DFT results

formula	space group	system	theory	remark	result
In2GaAl2As5	R3m	(11-20) surface, 4.1 Å film	PBEsol	-	E_vac − E_CBM 3.74 eV
Sr12Si8Sb15Se	P1	-	r²SCAN	-	a-axis lattice constant 9.709 angstrom; unit-cell edge length b 10.28 angstrom; c 13.31 angstrom
SnGeBi4S8	#12	two-dimensional crystal, 2-layer	HSE06	-	ionization potential (IP) 6.36 eV
GaSbSe2Te	#160	two-dimensional crystal, 1-layer	LDA	doubtful	E_vac − E_CBM 5.45 eV
B2 cobalt monoaluminide(110) slab	-	10.0 Å thick film	r²SCAN	-	vacuum work function 4.94 eV
Al4GaP5	Cm	-	PBE	-	volume 20.9 Å3/atom
Fe2Pt3Pd3	P4mm	Cu substituting for Fe (next to 8 Pd and 4 Pt), 12.5% Cu	PBE	-	density of electronic states g(E) within roughly 0.4 eV on either side of the Fermi level 1.013 states/eV per atom; spin polarization near E_F -31.00 %; M_tot per cell 30.09 μB; largest atomic spin magnetic moment 3.270 μB
CoPd	P3m1	Fe substituting for Co (site 1 of 4), 25% Fe	PBE+D2	-	density of electronic states g(E) within roughly 0.4 eV on either side of the Fermi level 0.927 states/eV per atom; spin polarization near E_F -62.61 %; M_tot per cell 9.636 μB; largest atomic spin magnetic moment 2.894 μB
L11 CoPt(10-10) slab	#166	4.7 Å thick film	PET-OMat-S (machine-learned potential)	-	E_surf 1.97 J/m2
In2GaTe2Se(11-20) slab	#156	4.2 Å thick film	PBEsol	-	mean nearest-neighbour distance 2.730 angstrom; geometric slab thickness excluding atomic radii 2.834 angstrom; shortest interatomic distance 2.481 angstrom
WZrS4	#187	-	LDA	-	density of electronic states g(E) within roughly 0.4 eV on either side of the Fermi level 0.198 states/eV per atom
NiAs-type SnCu(10-10) slab	-	7.1 Å thick film	PBEsol	-	vacuum work function 4.23 eV